First-principles data

Q: What does HSE06 ΔSCF on r2SCAN geometries give for a metal with a share of the trapped electrons at interstitial H (charge -1; with two electrons trapped on metals) in amorphous InGaZnO$_{4}$ with a low mass density of 5.53 g cm⁻³ (remark: not checked against measurements; a learned potential made the glass; without the cell's charged background, about 0.2 eV higher per unit of positive charge; some sites may ionize in a larger cell; some sites aren't minima in HSE06; most sites include a lasting rearrangement of the glass; most sites are probably less stable than at charge +1)?
A: The In 3d XPS binding-energy shift from the element's average in the defect-free film (mean over 38 In-occupied sites) is -0.38 eV, the In 3d XPS binding-energy shift from the element's average in the defect-free film (lowest of 38 sites occupied by In) is -1.16 eV, the E$_{b}$(In 3d, highest of 38 In sites) − E$_{b}$(In 3d, defect-free film mean) is 0.36 eV, the mean In 3d core-level binding-energy shift over the 10 sites bonded to 3 O (relative to the In mean in the defect-free film) is -0.39 eV, the mean In 3d core-level binding-energy shift over the 22 sites bonded to 4 O (relative to the In mean in the defect-free film) is -0.40 eV and the mean In 3d core-level binding-energy shift over the 5 sites bonded to 5 O (relative to the In mean in the defect-free film) is -0.36 eV.